Calculated properties

[harmonic transition-state theory on RPBE//rev-vdW-DF2] reaction Ti(N(CH3)2)2Cl2* → Ti(CH3NCH2)(N(CH3)2)Cl2* + H* on Si-terminated C54-TiSi2(111) precovered with 5.1 I per nm², 1.36 nm² surface supercell (remark: may be too fast, as any rise to the separated fragments isn't counted; the reactant is unbound in this method, so this means little): log10 k_f(200 °C) in s⁻¹ = 0.7, log10 k_f(300 °C) in s⁻¹ = 2.7, log10 k_f(400 °C) in s⁻¹ = 4.1
[LDA] zinc blende AlN with Zn on 4.17% of the cation sites and O on 4.17% of the anion sites, stress-free, one quasi-random Al46Zn2N46O2 cell (remark: not checked against measurements): unit-cell edge length a = 4.348 Å
[PBEsol on HSE06 geometries] monoclinic zirconium(IV) oxide, Co_{Zr}, charge +2, spin 5/2, about C1 symmetry, nucleus: O with 1 Co at 1.92 Å and 3 Zr at 2.21 to 2.40 Å, 1.92 Å from the atom with the most spin (remark: a lower, rearranged state exists; the ground state is unsure; another electronic state than HSE06's): isotropic hyperfine parameter a for ¹⁷O = -2.37 MHz, anisotropic part b of the ¹⁷O hyperfine interaction (A∥ = a_iso + 2b) = 1.84 MHz, ¹⁷O C_Q = -3.97 MHz, Voronoi atomic spin population ρ = 0.112 electrons
[r²SCAN+rVV10//rev-vdW-DF2] CHNH(ads) → CNH(ads) + H(ads) on Al-terminated NiAl(100) (remark: not checked against measurements): ΔE_r (each adsorbed species calculated separately) = 0.48 eV
[r²SCAN-D4//ωB97X-D3(BJ)] gas-phase reaction Hf(MeCp)2(CH3)2 + cyclo[NHSiH2NHSiH2] → Hf(NHSiH2NHSiH2CH3)(MeCp)2(CH3), second reactant: a molecular model of a silazane ring of two Si; surface modeled: silicon nitride (remark: not checked against measurements; a structure keeps a stray imaginary mode): enthalpy of reaction at 298 K = -155.2 kJ/mol
[r2SCAN] TiAl (titanium monoaluminide) (P4/mmm, tetragonal), L1_0, uniaxial tensile stress along [101] with the remaining stress components relaxed to zero (remark: run without spin, though a magnetic state lies lower at the highest stress): lateral strain normal to both the tensile axis and [010] at 1% elongation = 0.1 %, lateral strain normal to both the tensile axis and [010] at 2.5% elongation = 0.4 %, lateral strain normal to both the tensile axis and [010] at 5% elongation = 0.9 %, lateral strain normal to both the tensile axis and [010] at 7.5% elongation = 1.2 %, lateral strain normal to both the tensile axis and [010] at 10% elongation = 1.5 %, lateral strain normal to both the tensile axis and [010] at 12.5% elongation = 1.8 %
[r2SCAN] a-In-Ga-O (cation ratio In:Ga = 3:1), In atom (bonded to 5 O at 2.05 to 2.21 Å), non-defective cell, melt-quench realization 5 (remark: such values missed their lab check, which had only other elements; a learned potential made the glass): QCC C_Q for In-115 = 113 MHz, electric field gradient asymmetry parameter = 0.74
[rev-vdW-DF2//r²SCAN+rVV10] β-Si3N4(0001) surface with 6.0 NH2/nm² and 6.0 NH/nm², reaction N-H* + Si(nPr)Cl3 → N-Si(nPr)Cl2* + HCl (first ligand exchange), surface cell area 1.50 nm² (remark: r2SCAN+rVV10 missed its lab check on barriers; other bonds change too): reverse activation barrier, largest minimum-to-saddle rise = 1.20 eV